Calculated properties

We ran ωB97M-V//r²SCAN+rVV10 on the etch reaction AlF3(s) + NMe3(g) → AlF3(NMe3)(g) of crystalline AlF3 in R-3c (remark: only r2SCAN+rVV10 has a lab check's verdict) and found that its total reaction energy per atom removed is 1.19 eV.
When the reaction Hf* + 4 F* + 4 H2(g) → Hf vacancy + HfH4(g) + 4 HF(g) at a top Hf atom (originally bonded to 6 F) on HfF4(100) (periodic surface cell, 1.52 nm² in area) is calculated with rev-vdW-DF2//r²SCAN+rVV10 (remark: r2SCAN+rVV10 missed its lab check on which materials etch), the total reaction energy per atom removed is 12.10 eV.
When the reaction Zn* + 2 F* + 2 Hacac(g) → Zn vacancy + Zn(acac)2(g) + 2 HF(g) at a top Zn atom (originally bonded to 5 F) on ZnF2(110) (1.65 nm² cell) is calculated with rev-vdW-DF2//r²SCAN+rVV10 (remark: r2SCAN+rVV10 missed its lab check on which materials etch), the total reaction energy per atom removed is 2.30 eV.
When the reaction Zr* + 4 F* + 2 H(Me2amd)(g) → Zr vacancy + ZrF2(Me2amd)2(g) + 2 HF(g) (Me2amd = N,N'-dimethylacetamidinate) at a top Zr atom (originally bonded to already come out onto the surface, 6.4 Å from its site, and has 6 F) on fluorinated (-111) surface of monoclinic ZrO2 with 18.0 F atoms per nm² (restructured surface, 1.33 nm² supercell) is calculated with ωB97M-V//r²SCAN+rVV10 (remark: r2SCAN+rVV10 missed its lab check on which materials etch; the surface has many rebuilt forms, and lower ones may exist; the surface is metastable, as it has a lower form), the total reaction energy per atom removed is 3.27 eV.
We ran RPBE//r²SCAN+rVV10 on the reaction Hf* + 4 F* + HCl(g) → HfF3Cl(g) + HF(g) at the added Hf atom (originally bonded to 6 F) on HfF4(100) with one added HfF4 unit (1.52 nm² cell) (remark: r2SCAN+rVV10 missed its lab check on which materials etch) and found that its total reaction energy per atom removed is 0.09 eV.
When the reaction Al* + 3 F* + 2 C2H6(g) → Al vacancy + AlF(C2H5)2(g) + 2 HF(g) at a top Al atom (originally bonded to 3 F and 3 O) on fluorinated alpha-Al2O3(0001), 10.2 F/nm² (restructured surface, 1.37 nm² supercell) is calculated with HSE06-D3(BJ)//r²SCAN+rVV10 (remark: r2SCAN+rVV10 missed its lab check on which materials etch; the starting site has a lower form; the surface has many rebuilt forms, and lower ones may exist), the total reaction energy per atom removed is 8.28 eV.
When the etch reaction GaF3(s) + C2H6(g) → GaF2(C2H5)(g) + HF(g) of bulk GaF3 in R-3c is calculated with rev-vdW-DF2//r²SCAN+rVV10 (remark: only r2SCAN+rVV10 has a lab check's verdict), the total reaction energy per atom removed is 2.71 eV.
When the reaction Ti* + 4 F* + 4 SiCl4(g) → Ti vacancy + TiCl4(g) + 4 SiFCl3(g) at a top Ti atom (originally bonded to 4 O and 2 F) on fluorinated anatase TiO2(101), with 10.3 F per nm² (1.16 nm² cell) is calculated with RPBE//r²SCAN+rVV10 (remark: r2SCAN+rVV10 missed its lab check on which materials etch), the total reaction energy per atom removed is 0.34 eV.
We ran HSE06-D3(BJ)//r²SCAN+rVV10 on the reaction Ba* + 2 F* + 2 Sn(acac)2(g) → Ba vacancy + Ba(acac)2(g) + 2 SnF(acac)(g) at a top Ba atom (originally bonded to 7 F) on BaF2(111) (periodic surface cell, 1.48 nm² in area) (remark: r2SCAN+rVV10 missed its lab check on which materials etch) and found that its total reaction energy per atom removed is 4.84 eV.
We ran ωB97M-V//r²SCAN+rVV10 on the reaction Zr* + 4 F* + 3 NH3(g) → Zr vacancy + ZrF(NH2)3(g) + 3 HF(g) at a top Zr atom (originally bonded to 6 F) on (100) surface of β-ZrF4 (periodic surface cell, 1.54 nm² in area) (remark: r2SCAN+rVV10 missed its lab check on which materials etch) and found that its total reaction energy per atom removed is 7.24 eV.
We ran ωB97M-V//r²SCAN+rVV10 on the reaction Hf* + 4 F* + 4 C2H6(g) → Hf vacancy + Hf(C2H5)4(g) + 4 HF(g) at a top Hf atom (originally bonded to 5 F and 1 O) on amorphous HfO2 with 6.7 F per nm² (1.19 nm² cell) (remark: r2SCAN+rVV10 missed its lab check on which materials etch; one patch of a glass that a learned potential made; the surface is metastable, as it has a lower form) and found that its total reaction energy per atom removed is 14.43 eV.
We ran HSE06-D3(BJ)//r²SCAN+rVV10 on the reaction Co* + 2 Cl* + CO(g) → CoCl2(CO)(g) at the added Co atom (originally bonded to 4 Cl) on CoCl2(10-14) with one added CoCl2 unit (periodic surface cell, 1.49 nm² in area) (remark: not checked against measurements; another spin state is close in energy) and found that its total reaction energy per atom removed is 1.35 eV.
We ran ωB97M-V//r²SCAN+rVV10 on the etch reaction CdF2(s) + 2 Hhfac(g) → Cd(hfac)2(g) + 2 HF(g) of crystalline CdF2 in Fm-3m (remark: only r2SCAN+rVV10 has a lab check's verdict) and found that its total reaction energy per atom removed is 1.97 eV.
When the reaction Ni* + 2 Cl* + Hacac(g) → NiCl(acac)(g) + HCl(g) at the added Ni atom (originally bonded to 4 Cl) on NiCl2(10-14) with one added NiCl2 unit (periodic surface cell, 1.44 nm² in area) is calculated with RPBE//r²SCAN+rVV10 (remark: r2SCAN+rVV10 missed its lab check on which materials etch; its electronic state is in doubt), the total reaction energy per atom removed is 0.21 eV.
We ran RPBE//r²SCAN+rVV10 on the etch reaction ZnO(s) + 2 HCl(g) + DME(g) → ZnCl2(DME)(g) + H2O(g) (DME = 1,2-dimethoxyethane) of crystalline ZnO in P63mc (remark: only r2SCAN+rVV10 has a lab check's verdict) and found that its total reaction energy per atom removed is -1.25 eV.
When the reaction Ga* + 3 F* + 2 CH3CN(g) → Ga vacancy + GaF3(CH3CN)2(g) at a top Ga atom (originally bonded to 3 F and 2 O) on (010) surface of fluorinated β-Ga2O3, 11.6 F atoms/nm² (periodic surface cell, 1.37 nm² in area) is calculated with ωB97M-V//r²SCAN+rVV10 (remark: not checked against measurements; the surface is metastable, as it has a lower form), the total reaction energy per atom removed is 3.30 eV.
When the reaction Mg* + 2 CH3OH(g) → Mg vacancy holding 2 H + Mg(OCH3)2(g) at a top Mg atom (originally bonded to 5 O) on bare MgO(100) surface (periodic surface cell, 1.41 nm² in area) is calculated with rev-vdW-DF2//r²SCAN+rVV10 (remark: r2SCAN+rVV10 missed its lab check on which materials etch), the total reaction energy per atom removed is 2.66 eV.
We ran RPBE//r²SCAN+rVV10 on the reaction In* + 3 F* + Hacac(g) → In vacancy + InF2(acac)(g) + HF(g) at a top In atom (originally bonded to 6 F) on InF3(01-12) (periodic surface cell, 1.17 nm² in area) (remark: r2SCAN+rVV10 missed its lab check on which materials etch) and found that its total reaction energy per atom removed is 2.71 eV.